Computed values

- Si [No. 227], interstitial N at the 90° Shockley partial, Burgers vector 1/6⟨112⟩, line along ⟨110⟩, glide plane (111), core structure: glide set, with the single-period reconstruction, one defect per 15.4 Å of line: HSE06 on r2SCAN geometries (remark: the same calculation in r2SCAN missed its lab check) binding energy to the dislocation in charge state 0 (positive = attractive) 2.28 eV, binding energy to the dislocation in charge state +1 (positive = attractive) 1.90 eV, binding energy to the dislocation in charge state -1 (positive = attractive) 2.47 eV
- AsGa [No. 216], Mg on Ga's site at the Ga core of the 30° Shockley partial, Burgers vector 1/6⟨112⟩, line along ⟨110⟩, glide plane (111), core structure: glide set, with its core atoms paired along the line, one defect per 16.0 Å of line: r2SCAN (remark: this method missed its lab check in Si; includes the potential of a charged line, which depends on the cell) binding energy to the dislocation in charge state -1 (positive = attractive) 0.23 eV